DFT results

Sc<sub>2</sub>TeSe<sub>2</sub> [Immm] by HSE06 -> calculated band gap 1.33 eV
Mn<sub>2</sub>Al [I4/mmm], NM calculation by r2SCAN -> calculated band gap 0.00 eV
HgGa<sub>4</sub>As<sub>4</sub>Se [R3m] by TASK -> calculated band gap 1.10 eV
anti-Ruddlesden–Popper Ca<sub>4</sub>Bi<sub>2</sub>O by HSE06 -> calculated band gap 1.45 eV
half-Heusler ScRhTe by HSE06 -> calculated band gap 0.99 eV
ZrSnO<sub>4</sub> [P2/c] by HSE06 -> calculated band gap 5.30 eV
Zn<sub>3</sub>BeSe<sub>4</sub> [I-42m] by HSE06 -> calculated band gap 3.04 eV
chalcopyrite silver indium telluride by QSGW -> calculated band gap 1.33 eV; vs experiment: band gap = 1.0 eV (approximate)
HgGeTe [P3m1] by HSE06 -> calculated band gap 0.00 eV
Ga2Hf5N3 [R-3m] by r2SCAN -> calculated band gap 0.00 eV
barium oxychloride [P6<sub>3</sub>mc] by HSE06 -> calculated band gap 5.95 eV
bismuth antimonide [R3m] by HSE06 (remark: without spin-orbit coupling) -> calculated band gap 0.06 eV
scandium chloride [C2/m] by HSE06 -> calculated band gap 5.05 eV
InSbSe<sub>2</sub> [R-3m] by r2SCAN+rVV10 -> calculated band gap 0.00 eV
ZnIn2Se4 [I-4] by r2SCAN+rVV10 -> calculated band gap 1.47 eV; vs experiment: band gap = 1.82 eV (defect chalcopyrite, 298 K)
C<sub>6</sub>H<sub>12</sub>PN<sub>3</sub> [R3m] by r2SCAN -> calculated band gap 4.17 eV
Sr<sub>2</sub>PtH<sub>6</sub> [I4/mmm] by HSE06 -> calculated band gap 2.61 eV
SrAg<sub>3</sub>F<sub>6</sub> [Cmmm] by HSE06 -> calculated band gap 2.10 eV
SiSeS [P21/c] by DD-RSH-CAM with spin-orbit coupling -> calculated band gap 4.70 eV
calcite-type indium borate by HSE06 -> calculated band gap 4.79 eV; vs experiment: band gap = 5.3 eV (calcite type, powder)
SrLaO<sub>2</sub>(O<sub>2</sub>) [Cm] by HSE06 -> calculated band gap 1.76 eV
SrAlSi<sub>5</sub>O<sub>2</sub>N<sub>7</sub> [P1] by HSE06 -> calculated band gap 4.75 eV
K<sub>2</sub>Mn<sub>3</sub>O<sub>7</sub> [P-1] by HSE06 -> calculated band gap 3.41 eV
stannite-type Cu2HgSnTe4 by r2SCAN -> calculated band gap 0.00 eV